Simulation summary

2D heterostructure Sb2Te2Se/SnS2 / r²SCAN+rVV10 with HSE06 band edges (remark: this method failed a lab check: barrier for holes) / barrier height for holes going from SnS2 to Sb2Te2Se: -2.029 eV
CrB4(001) grown on GaSb(110) / r²SCAN+rVV10 (remark: this method failed a lab check: work of separation) / work of separation W_sep: 1.79 J m⁻²
interface between Ni(001) and SrMoO4(001) (scheelite type) / r²SCAN+rVV10 with HSE06 band edges / barrier height ΦBn: 0.97 eV
AlAs0.6875P0.3125/In0.25Ga0.75P on GaAs(110) / HSE06 + SOC / barrier height for electrons going from AlAs0.6875P0.3125 to In0.25Ga0.75P: 0.178 eV / barrier height for holes going from AlAs0.6875P0.3125 to In0.25Ga0.75P: -0.262 eV / theoretical band gap of AlAs0.6875P0.3125: 1.983 eV / theoretical band gap of In0.25Ga0.75P: 1.899 eV
TaN(10-10) [P-6m2] grown on In6WO12(11-20) / r²SCAN+rVV10 (remark: this method failed a lab check: work of separation) / work of separation W_sep: 1.11 J m⁻²
interface between Ag(001) and YB6(111) (calcium hexaboride type) / r²SCAN+rVV10 / work of separation W_sep: 1.46 J m⁻² / work of adhesion (capped at twice the metal surface energy): 1.46 J m⁻² / contact angle θ: 83 degrees / metal–substrate distance: 1.93 Å
Nb2Se3(10-1)/Bi2Se3(0001) contact / r²SCAN+rVV10 with HSE06 band edges (remark: this method failed a lab check: a barrier's change between two metals on one substrate) / barrier height ΦBp: 0.95 eV
P42/mnm TaO2(100) on I41/a CaZnF4(112) / r²SCAN+rVV10 / shortest distance across the interface: 1.86 Å / interface dipole potential: 0.95 eV
amorphous Ge0.9In0.1O1.95 on InGaP2 / r²SCAN with hybrid band edges (remark: a learned potential made the glass; this method failed its lab check) / ΔEc (barrier for electrons): 0.846 eV / ΔEv (barrier for holes): 3.683 eV
BaZrN2(001)/PdSe2(001) heterojunction / r²SCAN+rVV10 with HSE06 band edges / barrier height for holes going from BaZrN2 to PdSe2: 0.13 eV
Te2O5(100) grown on TeO2(100) / r²SCAN+rVV10 / work of separation W_sep: 1.00 J m⁻² / shortest distance across the interface: 1.94 Å / interface dipole potential: 1.98 eV
Fm-3m NdTe(100) on Pnma Np(001) / r²SCAN+rVV10 / work of separation W_sep: 1.74 J m⁻² / shortest distance across the interface: 3.07 Å / contact potential difference Φ(NdTe) − Φ(Np): -0.60 eV
ZrSiSe(001) grown on ZnWO4(110) / r²SCAN+rVV10 (remark: this method failed a lab check: work of separation) / work of separation W_sep: 0.28 J m⁻²
GaN(0001) covered by AuCu / DFT (r2SCAN) / γ_int: 1.36 J m⁻²
6H-SiC(000-1) covered by ZrB2 / r²SCAN with HSE06 band edges (remark: this method failed its lab check) / barrier height ΦBn: 0.33 eV / barrier height ΦBp: 2.58 eV
crystalline Nb3MoC4 gate electrode on a-ZrO2, interfacial oxygen 4.5 nm⁻² / r²SCAN with HSE06 band edges (remark: a learned potential made the glass; doubtful) / barrier height ΦBp: 3.888 eV
double-layer ThLaTe6 / r²SCAN+rVV10 / normal stiffness: 49.4 GPa/nm / tangential interface stiffness (Kt): 14.3 GPa/nm / interlayer gap between outermost atomic planes: 3.667 Å
NbOs gate electrode on a-ZrO2 / r²SCAN with HSE06 band edges (remark: a learned potential made the glass; doubtful) / barrier height ΦBp: 3.73 eV
4H-SiC(0001) covered by PdIn / r²SCAN with HSE06 band edges (remark: this method failed its lab check) / barrier height ΦBn: 1.34 eV / barrier height ΦBp: 1.80 eV
Ta2Se(001) grown on Ag2O3(010) / r²SCAN+rVV10 / shortest distance across the interface: 1.82 Å / interface dipole potential: -2.34 eV
interface of ZnO with Mg0.125Cd0.0625Zn0.8125O, strained to GaN (10−10) / HSE06 + SOC (remark: this method failed a lab check: barrier for holes) / barrier height for holes going from ZnO to Mg0.125Cd0.0625Zn0.8125O: 0.061 eV
MgAl2Se4(0001)/TiO2(101) [I41/amd] heterojunction / r²SCAN+rVV10 with HSE06 band edges / barrier height for holes going from MgAl2Se4 to TiO2: 2.99 eV / barrier height for electrons going from TiO2 to MgAl2Se4: 1.36 eV
YGa2 on InAlP2(001) / DFT (r2SCAN) / γ_int: 0.02 J m⁻²
P-3m1 Sb2Te(0001) on Pnma Ni2Si(101) / r²SCAN+rVV10 / work of separation W_sep: 1.46 J m⁻² / shortest distance across the interface: 2.45 Å / contact potential difference Φ(Sb2Te) − Φ(Ni2Si): -0.79 eV